{"formula": "outward diffusion of F at the Ir(111) surface", "case": "the most weakly bound atom of an adsorbed layer of 5.2 F atoms/nm² (3 per cell), with the others left on the surface, from its most stable site 2.15 to 4.3 Å deep to that on the surface", "xc": "r²SCAN+rVV10 on rescaled rev-vdW-DF2 geometries", "remark": "not checked against measurements; metastable, as a structure with a displaced host atom lies over 1 eV lower; the saddle leads to a state with a displaced host atom; the saddle leads to a state with another adatom moved; not the effective barrier, as the route passes a lower minimum that would trap the atom", "saddle-point energy relative to the initial site, ZPE not included [eV]": -0.01}
{"formula": "inward diffusion of N at the Ru(10-10) surface", "case": "the most weakly bound atom of an adsorbed layer of 10.1 N atoms/nm² (7 per cell), with the others left on the surface, from its most stable site up to 2.15 Å deep to that 2.15 to 4.3 Å deep", "xc": "r²SCAN+rVV10 on rescaled rev-vdW-DF2 geometries", "remark": "not checked against measurements; metastable, as a structure with another adatom moved lies lower; the saddle leads to a state with another adatom moved; not the effective barrier, as the route passes a lower minimum that would trap the atom", "saddle-point energy relative to the initial site, ZPE not included [eV]": 2.18}
{"formula": "C ingress at the Al-terminated (100) face of NiAl", "case": "1.5 C atoms/nm², from the lowest-energy site within 2.15 Å below the surface to the lowest-energy site at a depth of 2.15–4.3 Å", "xc": "RPBE on rescaled rev-vdW-DF2 geometries", "remark": "not checked against measurements; a host atom moved far off its site; metastable, as a structure with a displaced host atom lies lower; not the effective barrier, as the route passes a lower minimum that would trap the atom", "saddle-point energy relative to the initial site, ZPE not included [eV]": 0.66}
{"formula": "indiffusion of atomic oxygen at the aluminum/cobalt-terminated CoAl(110) surface", "case": "O coverage 10.3 nm⁻² (7 per cell), least strongly bound atom, lowest-energy subsurface site at depth ≤ 2.15 Å → lowest-energy site at depth 2.15–4.3 Å, others stay on the surface", "xc": "r²SCAN+rVV10 on rescaled rev-vdW-DF2 geometries", "remark": "not checked against measurements; the slab may have a lower magnetic state; metastable, as a structure with another adatom moved lies lower; not the effective barrier, as the route passes a lower minimum that would trap the atom", "saddle-point energy relative to the initial site, ZPE not included [eV]": 1.74}
{"formula": "indiffusion of atomic oxygen at the cobalt/silicon-terminated CoSi₂(110) surface", "case": "adsorbed oxygen at 9.9 atoms per nm² (8 per cell), only the most loosely bound atom leaving the adlayer, from its most favorable surface site to its most favorable site at most 2.15 Å below the surface", "xc": "rev-vdW-DF2", "remark": "not checked against measurements; the saddle leads to a state with a displaced host atom; not the effective barrier, as the route passes a lower minimum that would trap the atom", "saddle-point energy relative to the initial site, ZPE not included [eV]": 1.82}